Computed values

Y3AgPd2Si2Ge in Amm2, No. 38
functional: MS-B86bl
remark: doubtful: it includes the strain energy of another functional's geometry
alloy formation enthalpy from the P-62m parent compounds Y3Ag3Si2Ge and Y3Pd3Si2Ge: 5.970 meV atom⁻¹

Y3Ag2PdSi2Ge in Amm2, No. 38
functional: MS-B86bl
remark: doubtful: it includes the strain energy of another functional's geometry
alloy formation enthalpy from the P-62m parent compounds Y3Ag3Si2Ge and Y3Pd3Si2Ge: 2.527 meV atom⁻¹